DFT results

Crystal	Space group	Theory	E_form [eV per atom]
Si8GeCSn6	Cm	DFT-PBE	0.31